DFT results

## LaAl2As3 (No. 36)
DFT-r2SCAN results
average volume per atom: 26.8 Å3/atom

## Rb3La2AuS4 (No. 166)
DFT-r2SCAN results
average volume per atom: 32.4 Å3/atom

## CaAgMg2GaTe5 (C2221)
r2SCAN+rVV10 results
average volume per atom: 33.9 Å3/atom

## Ti2W2C3 (No. 65)
DFT-PBEsol results
average volume per atom: 11.0 Å3/atom